## Ga4PAs3 (P3m1), neutral As vacancy (site 1 of 6), 48-atom cell, from the pure elements
PET-OMat-S (machine-learned potential) results
ΔEf: 2.79 eV

## InNb₂Ti₂, slab model of the (010) surface, about 11 Å thick, orientation given in the ordered crystal's axes, with gallium in place of the outermost indium
HSE06 hybrid DFT results
remark: doubtful: the cells may be in different spin or electronic states, so their differences needn't come from the stated change
workfunction: 4.09 eV

## tetragonal AgMn₂Hf₃ (P4/mmm)
r2SCAN meta-GGA results
remark: doubtful: it includes the strain energy of another functional's geometry
formation energy per atom: -0.03 eV per atom

## Ba2MgAl3Ge4 (C222), Ga substituting for Al (5-fold site), 1 in 9
HISS results
electronic density of states near the Fermi level (within about 0.4 eV): 0.221 states/eV per atom

## tetragonal Ni₄Pt₅Co₄ (I4/m)
r2SCAN meta-GGA results
length of lattice vector a: 9.423 Å
cell length c: 3.721 Å
D_calc: 14.53 g cm⁻³
mean distance to the closest neighbouring atom: 2.508 Å
min. internuclear distance: 2.489 Å

## trigonal Al₃In₃NP₅ (P3m1)
SCAN+rVV10 results
calculated energy of the lowest unoccupied state relative to the highest occupied state: 0.000 eV

## CaTi2Ga4 (I4/mmm)
DFT (PBEsol) results
remark: without LO-TO splitting
ω_max(Γ): 272 cm⁻¹

## tetragonal Sc₄La₂Ge₃O₂ (I4/mmm)
BEEF-vdW results
electronic density of states near the Fermi level (within about 0.4 eV): 0.590 states/eV per atom